Relaxed structures from a DFT study of an O vacancy near the interface of Al2O3 on In0.5Ga0.5As(110)

They can include metastable forms and reference structures, such as a clean host or a free molecule. Learned potentials proposed many of the starting structures, and made any amorphous part.

A periodic cell (Al60As54Ga30H4In24O89, charge -2), relaxed in r2SCAN:
261
Lattice="11.849 0 0 0 12.4576 0 0.4713 -0.3127 30.4117" pbc="T T T"
As 1.842 4.395 0.135
As 1.701 8.455 0.136
As 7.337 8.491 0.146
As 7.945 0.066 0.538
As 1.959 0.361 0.511
Ga 9.338 2.493 0.46
As 7.57 4.343 0.469
Ga 3.213 6.464 0.499
Ga 8.745 6.572 0.541
Ga 8.995 10.219 0.531
Ga 3.344 2.548 0.584
Ga 2.822 10.5 0.791
H 8.911 0.369 1.67
In 0.351 4.327 2.312
As 10.432 6.35 2.419
In 0.273 8.392 2.352
In 6.115 8.44 2.446
In 6.152 0.097 2.459
In 0.181 0.212 2.47
As 10.53 10.47 2.487
As 4.657 2.249 2.624
In 6.132 4.396 2.626
As 4.487 6.411 2.637
As 4.507 10.521 2.577
As 10.505 2.329 2.657
As 7.748 8.439 4.534
As 1.776 0.13 4.59
As 7.741 0.128 4.583
Ga 3.153 2.212 4.608
As 1.799 4.302 4.55
Ga 9.146 6.373 4.562
As 1.768 8.417 4.554
Ga 3.125 10.503 4.625
Ga 9.125 10.511 4.55
Ga 9.117 2.219 4.673
As 7.769 4.308 4.658
Ga 3.167 6.373 4.667
In 0.206 4.246 6.632
In 0.191 8.416 6.636
In 6.155 8.402 6.624
In 0.201 0.11 6.675
In 6.141 0.102 6.66
As 4.525 2.177 6.7
In 6.132 4.258 6.701
As 4.535 6.337 6.723
As 10.461 6.329 6.679
As 4.536 10.475 6.663
As 10.446 10.493 6.661
As 10.45 2.178 6.76
As 1.782 4.228 8.75
As 1.778 8.385 8.733
As 7.732 8.376 8.735
Ga 3.164 10.451 8.717
Ga 9.081 10.468 8.726
As 1.796 0.073 8.76
As 7.707 0.082 8.779
Ga 3.157 2.157 8.778
Ga 9.086 2.151 8.811
As 7.717 4.223 8.801
Ga 3.148 6.309 8.756
Ga 9.095 6.298 8.759
In 0.192 0.049 10.837
As 4.516 6.265 10.812
In 6.125 8.329 10.808
In 0.188 8.361 10.823
As 4.545 10.419 10.759
As 10.419 10.435 10.81
In 6.107 0.063 10.862
As 4.498 2.123 10.886
As 10.431 2.125 10.895
In 0.202 4.186 10.851
In 6.115 4.191 10.877
As 10.447 6.266 10.862
Ga 3.212 10.393 12.819
Ga 8.98 10.421 12.83
As 1.804 -0.019 12.912
As 1.813 4.158 12.937
Ga 3.16 6.243 12.862
Ga 9.07 6.243 12.942
As 1.805 8.331 12.889
As 7.677 8.295 12.922
As 7.647 0.057 12.983
Ga 3.168 2.07 13
Ga 9.043 2.098 12.957
As 7.67 4.181 12.997
As 4.639 10.439 14.818
In 11.897 -0.075 14.862
In 12.015 8.383 14.948
As 10.302 10.329 14.863
As 10.486 2.083 14.977
In 0.232 4.131 15.024
As 4.42 6.205 14.974
As 10.492 6.224 15.002
In 6.051 8.254 15.002
In 6.04 4.123 15.089
As 4.488 2.034 15.155
In 6.287 0.04 15.278
Ga 2.647 6.438 16.695
Ga 3.135 10.366 16.718
As 1.654 -0.091 16.906
Ga 8.923 10.271 16.923
Ga 2.824 2.029 17.037
As 7.927 3.869 16.965
Ga 9.046 6.047 17.001
As 1.498 8.533 17.138
As 7.575 8.08 17.153
Ga 9.592 1.808 17.295
As 1.509 4.248 17.319
As 7.827 -0.001 17.439
H 4.142 10.541 17.927
H 7.131 4.046 18.239
O 10.284 9.933 18.31
O 3.582 6.544 18.353
O 10.832 2.763 18.472
O 3.376 1.39 18.921
O 9.968 5.486 18.86
O 10.421 0.422 19.097
Al 11.331 4.386 19.145
O 4.96 3.973 19.183
Al 2.067 0.081 19.295
Al 10.933 11.281 19.25
Al 3.766 5.189 19.439
Al 3.825 7.753 19.607
Al 6.995 8.356 19.633
O 5.133 8.924 19.556
Al 9.686 9.007 19.727
O 0.766 11.119 19.689
O 8.696 7.555 19.83
O 8.004 9.783 19.76
Al 11.117 1.757 20.013
Al 3.991 2.59 20.05
O 6.245 11.497 20.068
O 3.172 11.166 20.215
O 1.063 1.303 20.276
O 2.744 3.996 20.271
Al 8.96 5.931 20.253
O 2.244 8.266 20.34
Al 4.842 10.521 20.31
O 5.905 2.199 20.448
O 0.659 5.594 20.409
Al 6.208 3.912 20.456
Al 1.835 10.025 20.514
O 7.314 5.277 20.555
O 4.483 6.414 20.561
O 11.191 8.409 20.663
Al 6.279 0.579 20.813
O 10.867 3.522 20.762
O 10.038 10.659 20.786
Al 8.084 11.107 20.849
Al 0.73 7.301 20.907
O 8.005 0.43 21.18
O 6.676 7.835 21.412
Al 1.617 4.522 21.535
O 3.501 2.032 21.72
Al 5.89 6.223 21.653
O 10.599 1.141 21.763
Al 1.796 1.693 21.83
O 9.78 5.829 21.864
O 5.397 4.404 21.96
Al 11.106 9.844 22.006
O 5.192 0.314 22.115
O 1.08 9.823 22.091
O 5.022 10.059 22.056
Al 8.939 1.326 22.325
Al 10.136 4.093 22.284
O 7.765 10.397 22.481
O 1.105 3.116 22.559
Al 6.465 9.154 22.575
O 8.655 3.061 22.666
O 2.574 5.38 22.725
O 0.509 6.977 22.7
O 1.295 0.414 22.931
Al 10.573 7.055 22.99
Al 11.38 0.332 23.131
Al 4.773 1.863 23.072
O 5.146 6.485 23.218
O 10.337 8.777 23.203
Al 4.718 11.459 23.204
O 10.958 11.141 23.317
Al 4.25 4.925 23.396
Al 1.959 9.633 23.641
O 11.066 4.212 23.747
O 3.057 10.994 23.651
O 8.877 0.356 23.801
O 2.844 8.12 23.819
O 6.391 1.853 23.937
Al 1.889 6.549 23.947
O 4.177 3.308 24.096
Al 7.896 11.32 24.071
Al 7.507 3.189 24.192
O 6.107 8.615 24.195
O 6.172 11.511 24.231
O 4.122 0.663 24.293
Al 2.376 0.195 24.382
Al 0.45 2.795 24.37
Al 4.45 7.554 24.421
O 11.089 1.413 24.496
O 10.038 6.547 24.559
Al 10.687 9.951 24.634
O 6.816 4.642 24.724
O 0.627 9.542 24.794
O 3.498 5.937 24.919
O 1.999 1.931 24.957
O 8.898 10.205 25.034
Al 11.186 5.183 25.261
Al 5.815 0.467 25.362
Al 9.425 1.168 25.37
O 8.711 2.797 25.445
O 0.813 6.292 25.394
Al 3.562 2.579 25.595
O 1.848 11.832 25.812
O 12.067 3.699 25.872
Al 6.489 8.344 25.901
O 7.597 0.266 26.006
O 7.461 6.878 26.129
Al 9.216 6.896 26.081
O 4.789 7.995 26.146
Al 6.697 5.207 26.357
Al 0.928 10.356 26.392
O 4.834 11.486 26.373
O 4.933 1.723 26.48
O 10.937 10.481 26.46
O 2.872 3.826 26.733
Al 3.601 5.48 26.65
O 10.092 5.515 26.701
O 2.561 9.614 26.703
Al 8.877 9.966 26.817
O 7.067 9.662 26.906
Al 3.171 11.32 26.942
O 9.797 1.254 27.123
O 5.196 5.319 27.118
O 9.554 8.308 27.078
Al 0.979 6.779 27.219
Al 8.773 2.965 27.255
Al 1.21 3.54 27.335
O 2.754 6.874 27.421
Al 3.644 8.459 27.45
O 7.512 4.219 27.579
Al 5.763 10.642 27.653
Al 7.952 0.253 27.787
O 0.634 5.129 27.977
O 0.954 11.087 28.041
O 9.032 11.281 27.97
O 3.191 0.24 28.089
Al 4.849 0.986 28.135
O 0.811 1.994 28.116
O 10.213 3.463 28.224
O 7.713 1.924 28.304
Al 10.737 5.116 28.301
Al 10.93 11.094 28.319
O 6.239 -0.257 28.367
Al 10.831 8.039 28.44
O 4.567 9.628 28.382
Al 10.876 1.773 28.583
Al 1.34 0.274 28.736
Al 6.699 3.232 28.966
O 11.323 0.148 29.12
O 5.154 2.31 29.298
O 10.329 6.493 29.306
O 10.649 9.594 29.293
H 4.814 6.197 29.817

A periodic cell (Al60As54Ga30H4In24O89, charge -1, net moment 1 μB), relaxed in r2SCAN:
261
Lattice="11.849 0 0 0 12.4576 0 0.4713 -0.3127 30.4117" pbc="T T T"
As 1.844 4.384 0.102
As 1.696 8.445 0.121
As 7.337 8.5 0.148
As 1.989 0.336 0.436
Ga 3.346 2.527 0.538
As 7.559 4.391 0.464
Ga 3.213 6.456 0.475
Ga 9.034 10.182 0.548
Ga 9.104 2.419 0.648
Ga 8.788 6.615 0.571
As 7.975 0.086 0.695
Ga 2.852 10.484 0.73
H 8.863 0.141 1.914
In 0.371 4.336 2.289
In 0.219 0.187 2.408
As 10.449 6.35 2.435
In 0.297 8.386 2.356
In 6.077 0.121 2.529
In 6.12 8.442 2.456
As 10.548 10.461 2.498
As 4.623 2.279 2.611
As 10.548 2.316 2.64
In 6.115 4.407 2.641
As 4.475 6.422 2.623
As 4.495 10.506 2.561
As 1.785 4.309 4.544
As 7.748 8.435 4.538
As 1.769 0.133 4.565
As 7.723 0.124 4.605
Ga 3.134 2.221 4.609
Ga 9.146 6.371 4.574
As 1.772 8.417 4.561
Ga 3.121 10.506 4.618
Ga 9.118 10.509 4.56
Ga 9.11 2.208 4.661
As 7.772 4.303 4.65
Ga 3.167 6.373 4.665
In 0.199 4.251 6.632
In 0.186 8.418 6.64
In 6.148 8.404 6.629
In 0.2 0.109 6.661
In 6.128 0.104 6.689
As 4.515 2.179 6.694
As 10.448 2.177 6.74
In 6.129 4.254 6.7
As 4.535 6.334 6.716
As 10.456 6.331 6.684
As 4.528 10.476 6.658
As 10.443 10.495 6.662
As 1.776 4.229 8.746
As 1.773 8.385 8.733
As 7.725 8.378 8.737
Ga 3.157 10.451 8.717
Ga 9.075 10.468 8.73
As 1.79 0.072 8.751
As 7.703 0.081 8.791
Ga 3.148 2.158 8.776
Ga 9.08 2.15 8.799
As 7.714 4.222 8.796
Ga 3.142 6.309 8.752
Ga 9.086 6.299 8.763
In 0.187 0.047 10.832
In 0.196 4.187 10.849
As 4.511 6.266 10.806
In 6.118 8.331 10.81
In 0.182 8.361 10.826
As 4.538 10.419 10.76
As 10.414 10.434 10.811
In 6.099 0.062 10.872
As 4.492 2.123 10.882
As 10.428 2.124 10.878
In 6.108 4.191 10.871
As 10.441 6.266 10.861
Ga 3.208 10.393 12.823
Ga 8.973 10.42 12.831
As 1.799 -0.021 12.91
Ga 9.034 2.099 12.938
As 1.812 4.158 12.931
Ga 3.154 6.245 12.854
Ga 9.063 6.243 12.94
As 1.801 8.332 12.891
As 7.67 8.294 12.925
As 7.642 0.056 12.989
Ga 3.16 2.067 12.996
As 7.663 4.181 12.991
As 4.636 10.437 14.828
In 11.888 -0.078 14.856
As 10.489 2.089 14.947
As 10.3 10.325 14.864
In 0.235 4.135 15.017
As 4.409 6.203 14.97
As 10.494 6.225 14.997
In 6.045 8.249 15.006
In 12.017 8.386 14.955
In 6.019 4.117 15.072
As 4.477 2.023 15.156
In 6.287 0.036 15.288
Ga 2.641 6.436 16.694
Ga 3.134 10.363 16.728
As 1.635 -0.107 16.915
As 7.911 3.885 16.947
Ga 8.937 10.271 16.932
Ga 2.81 2.013 17.034
Ga 9.051 6.05 16.992
Ga 9.548 1.854 17.233
As 7.585 8.074 17.151
As 1.496 8.529 17.152
As 1.501 4.239 17.323
As 7.84 0.006 17.443
H 4.135 10.555 17.947
H 7.139 4.027 18.238
O 3.584 6.535 18.35
O 10.304 9.92 18.316
O 10.801 2.746 18.454
O 3.371 1.371 18.929
O 9.964 5.483 18.857
O 10.403 0.391 19.125
Al 11.314 4.365 19.12
O 4.962 3.957 19.186
Al 2.064 0.065 19.296
Al 10.946 11.267 19.258
Al 3.762 5.172 19.424
Al 3.829 7.737 19.61
Al 7.012 8.346 19.616
O 5.136 8.909 19.551
Al 9.708 9.009 19.741
O 8.015 9.78 19.725
O 0.77 11.103 19.732
O 8.724 7.561 19.861
Al 11.092 1.745 19.99
Al 3.993 2.578 20.044
O 6.247 11.489 20.063
O 3.176 11.162 20.236
O 1.044 1.293 20.264
O 2.744 3.979 20.267
Al 8.963 5.926 20.253
Al 4.843 10.51 20.285
O 0.667 5.582 20.42
O 2.255 8.253 20.369
O 5.894 2.185 20.464
Al 6.211 3.898 20.457
O 7.317 5.267 20.548
Al 1.851 10.008 20.538
O 4.473 6.388 20.561
O 10.835 3.518 20.75
O 11.247 8.434 20.683
Al 6.266 0.564 20.821
O 10.045 10.639 20.801
Al 8.081 11.102 20.811
Al 0.743 7.28 20.921
O 7.992 0.417 21.191
O 6.67 7.819 21.392
Al 1.626 4.514 21.531
Al 5.887 6.209 21.643
O 3.483 2.029 21.718
O 10.596 1.141 21.756
Al 1.778 1.705 21.796
O 9.771 5.834 21.878
O 5.418 4.391 21.973
Al 11.147 9.845 22.017
O 5.015 10.059 22.044
O 5.168 0.29 22.118
O 1.159 9.87 22.161
Al 8.937 1.327 22.31
Al 10.12 4.097 22.274
O 7.762 10.358 22.436
O 1.07 3.11 22.551
Al 6.451 9.125 22.555
O 8.637 3.057 22.668
O 0.509 6.943 22.715
O 2.586 5.319 22.754
O 1.319 0.421 22.937
Al 10.575 7.047 23.015
Al 11.376 0.333 23.115
Al 4.724 1.819 23.074
O 5.153 6.481 23.211
O 10.374 8.776 23.213
Al 4.751 11.427 23.23
O 10.981 11.141 23.329
Al 4.286 4.903 23.414
Al 1.965 9.527 23.714
O 8.888 0.346 23.787
O 11.041 4.25 23.754
O 2.82 8.01 23.809
O 6.36 1.829 23.947
Al 1.886 6.476 23.961
Al 7.94 11.272 23.986
O 4.178 3.272 24.101
O 3.369 10.58 24.082
O 3.971 0.563 24.219
Al 7.474 3.191 24.188
O 6.116 8.623 24.192
O 6.238 11.57 24.202
Al 0.379 2.891 24.357
Al 4.45 7.536 24.419
Al 2.206 0.512 24.464
O 11.111 1.439 24.462
O 10.03 6.569 24.602
Al 10.7 9.945 24.65
O 6.747 4.624 24.738
O 3.535 5.9 24.944
O 0.628 9.525 24.858
O 1.971 2.129 25.033
O 8.893 10.195 25.017
Al 5.95 0.517 25.35
Al 9.416 1.184 25.34
Al 11.148 5.213 25.295
O 8.7 2.818 25.424
O 0.809 6.277 25.412
Al 3.61 2.675 25.668
O 1.793 11.831 25.668
O 12.004 3.729 25.903
Al 6.485 8.374 25.915
Al 3.364 10.989 25.878
O 7.654 0.347 26.039
O 7.445 6.886 26.138
Al 9.198 6.911 26.126
O 4.764 8.046 26.132
O 4.944 11.471 26.321
O 5.001 1.743 26.406
Al 6.699 5.207 26.371
Al 0.896 10.415 26.462
O 10.885 10.493 26.46
Al 3.631 5.534 26.692
O 10.044 5.496 26.746
O 2.565 9.623 26.66
O 2.897 3.889 26.787
Al 8.902 10.006 26.817
O 7.075 9.697 26.918
O 9.915 1.342 27.027
O 9.54 8.325 27.11
O 5.221 5.364 27.169
Al 0.973 6.803 27.226
Al 8.82 2.956 27.252
Al 1.222 3.587 27.324
O 2.747 6.907 27.433
Al 3.642 8.481 27.493
O 7.52 4.172 27.561
Al 5.719 10.629 27.702
Al 7.87 0.236 27.819
O 3.171 0.488 27.962
O 0.837 2.013 28.05
O 0.622 5.157 27.987
O 0.822 11.227 28.028
O 9.012 11.336 27.99
Al 4.801 1.021 28.083
Al 10.734 5.122 28.344
O 6.193 -0.241 28.366
Al 10.953 1.777 28.424
O 7.824 1.899 28.366
O 10.221 3.445 28.356
Al 10.832 8.081 28.45
Al 10.878 11.208 28.406
O 4.655 9.508 28.452
Al 1.532 0.327 28.6
Al 6.742 3.207 28.962
O 11.191 0.274 29.236
O 5.199 2.326 29.255
O 10.349 6.525 29.323
O 10.642 9.644 29.306
H 4.82 6.191 29.804

A periodic cell (Al60As54Ga30H4In24O89, charge +2), relaxed in r2SCAN:
261
Lattice="11.849 0 0 0 12.4576 0 0.4713 -0.3127 30.4117" pbc="T T T"
As 1.841 4.324 0.081
As 1.671 8.359 0.113
As 7.332 8.309 0.159
As 7.745 4.14 0.443
As 1.972 0.302 0.507
Ga 3.221 6.389 0.461
Ga 9.035 1.911 0.644
Ga 3.357 2.517 0.593
Ga 8.856 6.474 0.581
Ga 9.019 9.976 0.628
Ga 2.841 10.4 0.685
As 7.782 12.256 0.778
H 8.624 12.249 2.037
In 0.343 4.225 2.256
In 0.326 8.276 2.375
In 0.204 0.054 2.484
As 10.469 6.253 2.465
In 6.114 8.323 2.464
As 10.538 10.328 2.545
As 4.616 2.235 2.65
As 10.526 2.166 2.569
In 6.209 4.3 2.583
As 4.496 6.283 2.598
As 4.442 10.367 2.559
In 5.936 0.014 2.666
As 1.741 4.2 4.527
As 7.728 8.333 4.55
As 1.78 0.021 4.59
As 7.694 0.024 4.634
Ga 3.107 2.138 4.631
Ga 9.08 2.107 4.623
Ga 3.174 6.232 4.647
Ga 9.145 6.276 4.589
As 1.778 8.286 4.574
Ga 3.106 10.373 4.633
Ga 9.094 10.4 4.595
As 7.77 4.213 4.656
In 0.174 4.162 6.63
In 0.181 8.313 6.644
In 6.133 8.3 6.64
In 0.187 0.015 6.67
In 6.102 0.017 6.716
As 4.495 2.096 6.7
As 10.429 2.085 6.708
In 6.12 4.159 6.701
As 4.517 6.233 6.713
As 10.438 6.248 6.7
As 4.519 10.381 6.662
As 10.436 10.4 6.674
As 1.779 -0.011 8.748
As 1.753 4.142 8.738
As 1.767 8.295 8.729
As 7.706 8.289 8.743
Ga 3.143 10.356 8.715
Ga 9.065 10.368 8.739
As 7.7 -0.007 8.786
Ga 3.129 2.073 8.78
Ga 9.067 2.062 8.793
As 7.697 4.138 8.798
Ga 3.131 6.207 8.756
Ga 9.072 6.207 8.778
As 4.526 10.346 10.749
In 0.183 -0.034 10.833
In 0.184 4.112 10.85
As 4.492 6.19 10.816
In 6.105 8.247 10.819
In 0.176 8.266 10.818
As 10.416 10.354 10.803
In 6.08 -0.008 10.852
As 10.425 2.046 10.878
As 4.476 2.061 10.875
In 6.108 4.111 10.887
As 10.426 6.19 10.867
Ga 3.191 10.297 12.809
Ga 8.969 10.319 12.817
As 1.804 -0.09 12.893
As 7.656 -0.024 12.934
As 1.781 4.076 12.936
Ga 3.155 6.141 12.884
As 1.79 8.245 12.874
As 7.663 8.215 12.921
Ga 3.156 2.002 12.993
Ga 9.038 2.023 12.966
As 7.666 4.109 13.004
Ga 9.066 6.162 12.956
As 4.602 10.335 14.804
As 10.304 10.279 14.835
In 12.008 8.296 14.945
In 11.933 12.3 14.868
As 10.5 1.989 14.997
As 4.436 6.136 14.979
As 10.467 6.161 15.018
In 6.061 8.178 15.013
As 4.478 2.009 15.137
In 6.081 4.052 15.126
In 12.071 4.08 15.052
In 6.179 -0.038 15.157
Ga 2.667 6.414 16.695
Ga 3.107 10.334 16.719
As 1.676 -0.092 16.903
Ga 8.943 10.072 16.897
Ga 2.831 2.041 17.041
As 7.972 3.746 17.014
As 7.945 -0.134 17.108
Ga 9.07 5.946 17.06
As 1.481 8.502 17.114
As 7.573 7.966 17.169
As 1.529 4.256 17.312
Ga 9.734 1.747 17.403
H 4.128 10.489 17.91
H 7.171 3.92 18.286
O 3.592 6.595 18.348
O 10.311 9.958 18.277
O 10.916 2.837 18.492
O 3.389 1.44 18.907
O 9.978 5.525 18.88
O 10.436 0.508 18.979
O 4.98 4.033 19.18
Al 11.374 4.465 19.196
Al 10.94 11.338 19.193
Al 2.091 0.121 19.297
Al 3.794 5.254 19.446
O 5.158 8.979 19.544
Al 3.841 7.813 19.598
Al 7.014 8.403 19.635
Al 9.71 9.065 19.719
O 8.012 9.849 19.686
O 0.761 11.179 19.683
O 8.725 7.622 19.851
Al 11.159 1.822 20.012
Al 4.004 2.655 20.031
O 6.242 11.585 20
O 3.179 11.219 20.193
O 1.084 1.346 20.271
O 2.757 4.064 20.262
Al 8.974 5.996 20.279
O 2.254 8.326 20.325
Al 4.856 10.581 20.284
O 0.663 5.649 20.409
O 5.914 2.261 20.456
Al 6.225 3.976 20.461
Al 1.837 10.079 20.505
O 7.331 5.342 20.55
O 4.5 6.48 20.557
O 11.227 8.492 20.644
O 10.043 10.73 20.735
Al 6.271 0.637 20.816
O 10.885 3.578 20.784
Al 8.086 11.158 20.8
Al 0.743 7.363 20.912
O 8.011 0.486 21.119
O 6.695 7.896 21.404
Al 1.644 4.589 21.542
O 10.602 1.156 21.685
O 3.515 2.104 21.702
Al 5.904 6.291 21.653
Al 1.818 1.757 21.821
O 9.793 5.893 21.892
O 5.424 4.48 21.969
Al 11.123 9.907 21.974
O 5.027 10.123 22.038
O 5.18 0.369 22.11
O 1.103 9.899 22.093
Al 8.948 1.384 22.265
Al 10.155 4.158 22.299
O 7.763 10.443 22.423
O 1.119 3.177 22.552
Al 6.465 9.201 22.567
O 8.676 3.116 22.653
O 2.59 5.451 22.736
O 0.522 7.033 22.707
O 1.325 0.472 22.923
Al 4.775 1.942 23.047
Al 10.591 7.104 23.032
Al 11.406 0.383 23.065
O 5.148 6.583 23.209
O 10.379 8.832 23.188
Al 4.731 11.507 23.196
O 10.951 11.205 23.271
Al 4.274 5.015 23.398
O 8.864 0.409 23.737
Al 1.96 9.724 23.654
O 3.082 11.071 23.722
O 11.091 4.294 23.764
O 2.836 8.207 23.846
O 6.398 1.927 23.916
Al 1.902 6.622 23.956
Al 7.914 11.348 24.003
O 4.192 3.388 24.075
Al 7.505 3.277 24.164
O 6.121 8.692 24.201
O 6.198 11.593 24.197
O 4.126 0.768 24.309
Al 2.379 0.281 24.393
O 11.091 1.501 24.391
Al 0.458 2.873 24.352
Al 4.459 7.656 24.424
O 10.068 6.628 24.626
Al 10.703 10.008 24.596
O 6.803 4.71 24.736
O 0.677 9.725 24.844
O 3.526 6.032 24.926
O 2.003 2.018 24.965
O 8.876 10.241 24.987
Al 9.436 1.254 25.249
Al 5.867 0.574 25.289
Al 11.189 5.241 25.291
O 8.719 2.881 25.412
O 0.828 6.337 25.417
Al 3.599 2.644 25.56
O 12.05 3.726 25.906
Al 6.502 8.441 25.918
O 1.854 11.963 25.879
O 7.619 0.375 25.971
Al 9.222 6.953 26.148
O 4.75 8.195 26.148
O 7.463 6.953 26.15
O 4.891 11.499 26.346
Al 6.705 5.281 26.368
O 10.839 10.461 26.385
O 4.98 1.786 26.465
Al 0.781 10.598 26.49
O 2.929 3.91 26.716
O 10.06 5.505 26.745
Al 3.632 5.591 26.65
Al 9.009 10.057 26.791
Al 3.242 11.397 26.849
O 9.946 1.336 26.936
O 7.138 9.744 26.927
O 5.221 5.47 27.144
O 2.384 9.832 27.055
Al 8.815 3.032 27.213
Al 0.979 6.862 27.228
O 9.547 8.35 27.177
Al 1.284 3.642 27.306
O 2.752 6.984 27.41
Al 3.602 8.585 27.495
O 7.51 4.226 27.576
Al 7.887 0.286 27.72
Al 5.797 10.664 27.656
O 3.274 0.285 28.049
O 0.658 5.187 27.983
O 9.022 11.402 28.007
Al 4.921 1.047 28.101
O 0.895 2.033 28.08
O 0.48 11.658 28.091
Al 10.985 1.838 28.241
O 7.853 1.929 28.306
O 10.246 3.454 28.348
Al 10.768 5.15 28.334
O 6.253 -0.211 28.357
O 4.611 9.676 28.439
Al 10.849 8.136 28.478
Al 1.608 0.462 28.698
Al 10.673 11.439 28.774
Al 6.775 3.218 28.959
O 5.228 2.329 29.289
O 10.39 6.532 29.348
O 10.635 9.724 29.391
O 10.655 0.691 29.532
H 4.828 6.113 29.792
